First-principles data

## Mg$_2$Y (I4$_1$/amd), Y-site Zr, substitution level 1/8
DFT-PBEsol results
substitution energy: 0.55 eV

## InIrRhZr (I-4m2), Ir-site Co, substitution level 1/8
DFT-HSE06 results
substitution energy: 1.78 eV

## O$_7$Si$_2$Y$_2$ (P2$_1$/m), Y-site Ta, substitution level 1/8
DFT-r2SCAN results
substitution energy: 6.28 eV

## Hf$_2$Si (I4/mcm), Hf-site Ta, substitution level 1/16
DFT-PBEsol results
substitution energy: 0.25 eV

## TiSi2-type Al$_2$Ru, Ru-site Ag, substitution level 1/8
mBEEF results
remark: doubtful: it includes the strain energy of another functional's geometry
substitution energy: 3.31 eV

## ordered GaP$_{0.375}$As$_{0.25}$Sb$_{0.375}$ (P3m1), Ga-site Sn (next to 1 P and 3 Sb), substitution level 1/24
r2SCAN+rVV10 results
substitution energy: 1.50 eV

## BiHgPSr$_2$ (P-1), Bi-site As, substitution level 1/6
r2SCAN+D3(BJ) results
remark: doubtful: it includes the strain energy of another functional's geometry
substitution energy: -0.24 eV

## MoSTe (P3m1), S-site Se (site 1 of 3), substitution level 1/12
r2SCAN+D3(BJ) results
substitution energy: 0.31 eV